CeRu4Sn6 (I-42m): calculated and measured properties

Lattice constant c. Measurements give 9.752 Å (tetragonal). Calculations give 9.796 Å with r²SCAN.

Debye temperature. Measurements give 250 K. Calculations give 328 K with r²SCAN.

Lattice constant a. Measurements give 6.881 Å (tetragonal). Calculations give 6.882 Å with r²SCAN.